First-principles data

compound, symmetry, system, theory, remark, isotropic HFCC of ²⁹Si [MHz], anisotropic HF interaction constant b for ²⁹Si (defined by A∥ = a + 2b) [MHz]
c-elemental silicon, -, "vacancy-O pair (V_Si–O_i), charge -1, spin 1/2, about C2v symmetry, nucleus: Si with 3 Si at 2.33 to 2.38 Å, with the most spin, mean of 2 alike", DD-PBE0 on HSE06 geometries, the isotropic part lacks core polarization, -357, -24.7
β-trisilicon tetranitride, P63/m, "Al-H pair (Al_Si–H_i), charge -1, spin 1/2, about Cs symmetry, nucleus: Si with 4 N at 1.73 to 1.74 Å, 2.71 Å from the atom with the most spin", HSE06 hybrid DFT, this charge is never the stable one; the isotropic part lacks core polarization, -1.80, -0.46
4H-SiC, P63mc, "B on C's site next to O on C's site, 4H polytype, charge 0, spin 1/2, on the hexagonal site of C and the quasi-cubic site of C, about Cs symmetry, nucleus: Si with 4 C at 1.88 to 1.89 Å, 2.91 Å from the atom with the most spin", r2SCAN on HSE06 geometries, the isotropic part lacks core polarization, -23.6, -2.38